First-principles data

Calculations on hafnium monosulfide (HfS) (P63/mmc, no. 194) with r2SCAN meta-GGA yield an average DOS within approximately ±0.4 eV of the Fermi level of 0.294 states/eV per atom and a highest Gamma-point phonon wavenumber of the calculated cell of 345.6 cm-1.
Calculations on Pd6In3Ti2Ga (Cmmm) with rev-vdW-DF2 yield an average DOS within approximately ±0.4 eV of the Fermi level of 0.525 states/eV per atom.
With DFT (PBEsol), we obtain for ZrWSn2Se6S2 (C2/m) an average DOS within approximately ±0.4 eV of the Fermi level of 0.455 states/eV per atom, an arithmetic mean of the Voigt and Reuss shear moduli of 17.04 GPa, a VRH Young's modulus of 43.20 GPa, a highest Gamma-point phonon wavenumber of the calculated cell of 319.2 cm-1, a Poisson's ratio νH in the Hill approximation of 0.267 and a longitudinal wave speed cL in a polycrystal of 3.011 km s⁻¹.
Calculations on ordered HfS0.75Se0.75Te0.5 (P3m1, no. 156) with DFT-LDA yield an average DOS within approximately ±0.4 eV of the Fermi level of 0.228 states/eV per atom.
Calculations on Zn9AlGa2 (P-1, no. 2) with HSE06 hybrid DFT yield an average DOS within approximately ±0.4 eV of the Fermi level of 0.251 states/eV per atom and an energy of mixing ΔE_mix (reference states: Zn3Al and Zn3Ga, both in space group C2/m) of -0.056 meV/atom.
Calculations on Ti4FeS4 (I4/m, no. 87) with DFT-LDA yield an average DOS within approximately ±0.4 eV of the Fermi level of 0.586 states/eV per atom, a spin polarization ratio near the Fermi energy of -1.33 % and a highest spin magnetic moment among all atomic sites of 1.999 μ_B.
With DFT-LDA, we obtain for Y4Ga3Si (Cm, no. 8) an average DOS within approximately ±0.4 eV of the Fermi level of 0.727 states/eV per atom and an energy of mixing ΔE_mix (reference states: YGa and YSi, both in space group Cmcm) of -11.39 meV/atom.
With HSE06 hybrid DFT, we obtain for ordered Zn0.5Cd0.5Cu2O3 (Pmm2, no. 25) an average DOS within approximately ±0.4 eV of the Fermi level of 0.217 states/eV per atom.
With r2SCAN meta-GGA, we obtain for germanium monoselenide (GeSe) (Cmc21, no. 36) an average DOS within approximately ±0.4 eV of the Fermi level of 0.082 states/eV per atom.
With rev-vdW-DF2, we obtain for HfVN2 (P-6, no. 174) (on the lattice of NbVN2) an average DOS within approximately ±0.4 eV of the Fermi level of 0.586 states/eV per atom.
With DFT (PBEsol), we obtain for ZrSc2Fe3Pt6 (C2/m, no. 12) an average DOS within approximately ±0.4 eV of the Fermi level of 0.698 states/eV per atom, a spin polarization ratio near the Fermi energy of -76.58 %, an arithmetic mean of the Voigt and Reuss shear moduli of 97.86 GPa, a VRH Young's modulus of 253.1 GPa, a highest Gamma-point phonon wavenumber of the calculated cell of 270.2 cm-1 and a highest spin magnetic moment among all atomic sites of 2.550 μ_B.
With PBEsol+SOC, we obtain for MnRh2Al3 (P4/mmm, no. 123) an average DOS within approximately ±0.4 eV of the Fermi level of 0.399 states/eV per atom, a highest spin magnetic moment among all atomic sites of 2.270 μ_B and a largest orbital moment magnitude on any atom of 0.036 μ_B.